## Hf3VCN3 in I4mm, no. 107, on the lattice of Hf3ZrCN3
GGA-PBEsol results
density of states within about 0.2 eV of the Fermi level: 0.451 states/eV per atom

## ZrTaC2 in R-3m, no. 166
AM05 results
density of states within about 0.2 eV of the Fermi level: 0.281 states/eV per atom
mean Fermi velocity: 7.286 10⁵ m/s

## TaSiC2 in P3m1, no. 156, +1.5% biaxial strain in the (0001) plane
WC results
density of states within about 0.2 eV of the Fermi level: 0.200 states/eV per atom

## TiSe2, sheet, -2% biaxial strain in its plane
GFN1-xTB (tight binding) results
density of states within about 0.2 eV of the Fermi level: 0.572 states/eV per atom
energy relative to the unstrained cell: 3.792 meV/atom
mean in-plane stress, positive in tension: -0.811 N/m

## HfTi3NbN5 in R3m, no. 160, +1% biaxial strain in the (0001) plane, other dimensions held
DFT-LDA results
density of states within about 0.2 eV of the Fermi level: 0.420 states/eV per atom

## Ba2TiTaO6 in P4/mmm
SCAN results
density of states within about 0.2 eV of the Fermi level: 0.225 states/eV per atom
spin polarisation near the Fermi level: 34.47 %

## InBP2 in R3m, no. 160, +1.5% biaxial strain in the (10-10) plane
DFT-LDA results
density of states within about 0.2 eV of the Fermi level: 0.086 states/eV per atom

## Mn3Ni3AsP2 in P-6, -2.4% biaxial strain in the (0001) plane
rev-vdW-DF2 results
density of states within about 0.2 eV of the Fermi level: 0.561 states/eV per atom
spin polarisation near the Fermi level: -55.70 %
largest spin moment on one atom: 2.223 μB

## lanthanum titanium trioxide in P3m1, no. 156, on the lattice of LaLuO3
GGA-PBE results
density of states within about 0.2 eV of the Fermi level: 0.717 states/eV per atom
spin polarisation near the Fermi level: 94.59 %

## Na2HgCl3 in P-3m1, no. 164
WC results
density of states within about 0.2 eV of the Fermi level: 0.667 states/eV per atom

## RuSi2 in Fm-3m, no. 225, on the lattice of CoSi2
GGA-PBEsol results
density of states within about 0.2 eV of the Fermi level: 0.593 states/eV per atom
mean Fermi velocity: 6.435 10⁵ m/s

## AuAg2Bi2 in Cmce, no. 64, -1.2% biaxial strain in the (100) plane
GGA-PBEsol results
remark: doubtful
density of states within about 0.2 eV of the Fermi level: 0.423 states/eV per atom